| Crystal | Space group | Case | Method | Result |
|---|---|---|---|---|
| SrB2O4 | Pbcn | - | AMSET without the carriers' screening of phonons (r2SCAN's bands fitted to HSE06's, with spin-orbit coupling) | mobility of electrons at 900 K by AMSET 4 cm²/(V s); peak power factor with electrons at 900 K by AMSET 1.7 μW/(cm K²); Seebeck coefficient with 10¹⁹ electrons per cm³ at 900 K by AMSET -348 μV/K; peak figure of merit with electrons at 900 K for an assumed lattice 0.13; mobility of electrons at 900 K by AMSET along the second-best axis 4 cm²/(V s); rate at which polar phonons scatter electrons in the pure crystal at 900 K 757.4 per ps |
| SeTeZn2 | R3m | - | AMSET without the carriers' screening of phonons (r2SCAN's bands fitted to HSE06's, with spin-orbit coupling) | mobility of electrons at 900 K by AMSET 93 cm²/(V s); peak power factor with electrons at 900 K by AMSET 5.7 μW/(cm K²); Seebeck coefficient with 10¹⁹ electrons per cm³ at 900 K by AMSET -205 μV/K; peak figure of merit with electrons at 900 K for an assumed lattice 0.39; mobility of electrons at 900 K by AMSET along the second-best axis 98 cm²/(V s); rate at which polar phonons scatter electrons in the pure crystal at 900 K 104.8 per ps |
| LaVO4 | P21/c | temperature: 900, bands: hse06, carriers: electrons, doping: 19 | AMSET without the carriers' screening of phonons (r2SCAN's bands fitted to HSE06's, with spin-orbit coupling) | mobility of electrons at 900 K by AMSET 0.0 cm²/(V s); mobility of electrons at 900 K by AMSET along the second-best axis 0.0 cm²/(V s); share of polar phonons in the pure crystal's scattering of electrons at 900 K 96 %; rate at which polar phonons scatter electrons in the pure crystal at 900 K 1640.3 per ps; mobility with 10¹⁹ electrons per cm³ at 900 K by AMSET 0.0 cm²/(V s); conductivity with 10¹⁹ electrons per cm³ at 900 K by AMSET 0.00 S/cm |
| K2UO4 (potassium uranate) | I4/mmm | - | AMSET without the carriers' screening of phonons (r2SCAN's bands fitted to HSE06's, with spin-orbit coupling) | mobility of electrons at 900 K by AMSET 0.0 cm²/(V s); peak power factor with electrons at 900 K by AMSET 1.2 μW/(cm K²); Seebeck coefficient with 10¹⁹ electrons per cm³ at 900 K by AMSET -531 μV/K; peak figure of merit with electrons at 900 K for an assumed lattice 0.10; mobility of electrons at 900 K by AMSET along the second-best axis 1 cm²/(V s); rate at which polar phonons scatter electrons in the pure crystal at 900 K 1298.4 per ps |
| HgMg3S4 | P-43m | - | AMSET without the carriers' screening of phonons (r2SCAN's bands fitted to HSE06's, with spin-orbit coupling) | mobility of electrons at 900 K by AMSET 23 cm²/(V s); peak power factor with electrons at 900 K by AMSET 3.1 μW/(cm K²); Seebeck coefficient with 10¹⁹ electrons per cm³ at 900 K by AMSET -260 μV/K; peak figure of merit with electrons at 900 K for an assumed lattice 0.23; mobility of electrons at 900 K by AMSET along the second-best axis 23 cm²/(V s); rate at which polar phonons scatter electrons in the pure crystal at 900 K 279.3 per ps |
| CdO4Zn3 | P-43m | - | AMSET without the carriers' screening of phonons (r2SCAN's bands fitted to HSE06's, with spin-orbit coupling) | mobility of electrons at 900 K by AMSET 35 cm²/(V s); peak power factor with electrons at 900 K by AMSET 4.1 μW/(cm K²); Seebeck coefficient with 10¹⁹ electrons per cm³ at 900 K by AMSET -247 μV/K; peak figure of merit with electrons at 900 K for an assumed lattice 0.28; mobility of electrons at 900 K by AMSET along the second-best axis 35 cm²/(V s); rate at which polar phonons scatter electrons in the pure crystal at 900 K 177.7 per ps |
| GaO2Tl | Ima2 | - | AMSET without the carriers' screening of phonons (r2SCAN's bands fitted to HSE06's, with spin-orbit coupling) | mobility of electrons at 900 K by AMSET 4 cm²/(V s); peak power factor with electrons at 900 K by AMSET 7.6 μW/(cm K²); Seebeck coefficient with 10¹⁹ electrons per cm³ at 900 K by AMSET -466 μV/K; peak figure of merit with electrons at 900 K for an assumed lattice 0.46; mobility of electrons at 900 K by AMSET along the second-best axis 4 cm²/(V s); rate at which polar phonons scatter electrons in the pure crystal at 900 K 660.6 per ps |
| Ga7InN8 | Cm | - | AMSET without the carriers' screening of phonons (r2SCAN's bands fitted to HSE06's, with spin-orbit coupling) | mobility of electrons at 900 K by AMSET 78 cm²/(V s); peak power factor with electrons at 900 K by AMSET 5.1 μW/(cm K²); Seebeck coefficient with 10¹⁹ electrons per cm³ at 900 K by AMSET -214 μV/K; peak figure of merit with electrons at 900 K for an assumed lattice 0.34; mobility of electrons at 900 K by AMSET along the second-best axis 77 cm²/(V s); rate at which polar phonons scatter electrons in the pure crystal at 900 K 101.7 per ps |